Calculated properties

crystal; space group; theory; result; measured
FeGdSi; No. 129; r2SCAN meta-GGA; "maximum local moment m_max 7.27 Bohr magnetons; magnetisation μ_0M 1.14 T; spin polarization ratio at the Fermi energy (absolute value) 0.00 %; energy gain of the FM state over the most stable alternative spin configuration -19 meV per magnetic atom"; saturation moment per atom 2.37 μB (PbFCl type)
alpha-As2Te3; C2/m; r2SCAN+rVV10; formation energy -0.01 eV per atom; formation enthalpy -9 kcal/mol (298 K)
Ir₃Ca₅O₁₂; No. 189; r2SCAN meta-GGA; "shear modulus 72 GPa; modulus of elasticity 183 GPa"; -
V₂NbO₆; No. 1; HSE06 hybrid DFT; calculated band-gap energy 0.00 eV; -
FeB₂; No. 62; HSE06 hybrid DFT; calculated lowest direct bandgap 1.40 eV; -
HgAgF₃; No. 161; r2SCAN meta-GGA; net spin moment 0.00 μB per atom; -
Sc₂Ba₂O₅; No. 46; r2SCAN+rVV10; "shear modulus 51 GPa; modulus of elasticity 133 GPa"; -
PtK₃H₅; No. 127; r2SCAN meta-GGA; formation energy -0.44 eV per atom; -
TiAg₂O₃; No. 15; r2SCAN+rVV10; formation energy -1.76 eV per atom; -
CuAu-ordered InCuS₂; No. 115; r2SCAN meta-GGA; "calculated density 4.74 g/cm³; energy above the lowest-energy combination of other phases -42 meV/atom; E_coh 3.69 eV per atom"; InCuS2 (chalcopyrite, I-42d): density 4.75 g/cm³
Ba₂BO₃Br; No. 164; r2SCAN meta-GGA; average volume per atom 21.0 Å³ per atom; -
FeSc₃Ge₃; No. 12; r2SCAN meta-GGA; "shear modulus 64 GPa; modulus of elasticity 158 GPa"; -